| compound | space group | system | lab value | functional | remark | formation energy [eV atom⁻¹] |
|---|---|---|---|---|---|---|
| MgCd₃SSe₃ | R3m | - | - | SevenNet-l3i5 (machine-learned potential) | - | -0.8 |
| In₂AlNP₂ | P3m1 | - | - | PBEsol | - | -0.1 |
| MnW3Co2Ni2 | Fmm2 | - | - | MACE-MPA-0 (machine-learned potential) | - | 0.0 |
| InGaAlP₃ | Cm | - | - | PBE | doubtful: it includes the strain energy of another functional's geometry | -0.4 |
| GeSiP2 | Cm | - | - | PBE+D3(BJ) | - | -0.1 |
| Hf₅N₅SO | Cm | - | - | SCAN | doubtful: it includes the strain energy of another functional's geometry | -2.1 |
| Ti₃AgS₃ | P6₃/mmc | - | - | SevenNet-0 (machine-learned potential) | - | -0.9 |
| SnZnSe₂ | R3m | 2D sheet, layer count 1 | - | r2SCAN | doubtful: it includes the strain energy of another functional's geometry | -0.5 |
| Mo4Se5S3 | - | sheet | - | r2SCAN | doubtful: it includes the strain energy of another functional's geometry | -0.8 |
| Pb₄Sn₄S₄TeSe₃ | I4/mmm | - | - | PET-OMAD-S (machine-learned potential) | - | -0.5 |
| RuCuAl₄ | I422 | - | - | LDA | doubtful: it includes the strain energy of another functional's geometry | -0.3 |
| In₃PAs₂ | P3m1 | - | - | PW91 | doubtful: it includes the strain energy of another functional's geometry | -0.2 |
| Cs₂AgBiIBr₅ | I4mm | - | - | PBE | doubtful: it includes the strain energy of another functional's geometry | -1.2 |
| Al₂In₂Sb₃N | Cmm2 | - | - | PBEsol | - | 0.0 |
| fluorite-type PbF₂ | - | - | formation enthalpy -675.99 kJ/mol, or -2.3354 eV/atom (beta, 298.15 K) | PBE | - | -2.4 |
| NaAgAu2F8 | I422 | - | - | LAK | doubtful: it includes the strain energy of another functional's geometry | -1.8 |
| beta-InSe | - | 2D sheet, layer count 1 | - | PET-MAD-S 1.6+D3(BJ) (machine-learned potential) | - | -0.6 |
| ZnO | - | - | formation enthalpy -350 kJ/mol, or -1.81 eV/atom (wurtzite, 300 K) | PBE | - | -1.5 |
| SrZrBi₂ | R-3m | - | - | optB88-vdW | doubtful: it includes the strain energy of another functional's geometry | -0.6 |
| Sn₂SiGe₃ | P3m1 | - | - | rev-vdW-DF2 | doubtful: it includes the strain energy of another functional's geometry | 0.1 |
| WMo₂ReS₈ | Pm | - | - | LDA | doubtful: it includes the strain energy of another functional's geometry | -0.9 |
| Zn₄SnGe₃O₁₂ | Cm | - | - | PBEsol | doubtful: it includes the strain energy of another functional's geometry | -1.5 |
| WMoTe₄ | C2/m | - | - | PBEsol | doubtful: it includes the strain energy of another functional's geometry | -0.1 |
| SnGeBi₄Te₈ | C2/m | 2D sheet, layer count 1 | - | r2SCAN+rVV10 | - | -0.2 |
| HfZrTi₂S₈ | P2 | - | - | LDA | doubtful: it includes the strain energy of another functional's geometry | -1.5 |
| TaWGe₂Si₂ | C2/m | - | - | PBEsol | doubtful: it includes the strain energy of another functional's geometry | -0.3 |
| Ge₂Ga₂Te₅ | P-3m1 | - | - | PBE | doubtful: it includes the strain energy of another functional's geometry | -0.1 |
| InSbGaAl₂As₅ | Cm | - | - | PBE+D3 | - | -0.2 |
| HfZrSi₄ | Pmma | - | - | MACE-MPA-0 (machine-learned potential) | - | -0.6 |
| MgZnIn₄O₈ | F-43m | - | - | LDA | - | -2.0 |
| CuAl₂S₄ | R3m | 2D sheet, layer count 1 | - | vdW-DF-cx | - | -0.8 |
| Ga5PAs2Sb2 | R3m | - | - | PW91 | doubtful: it includes the strain energy of another functional's geometry | -0.2 |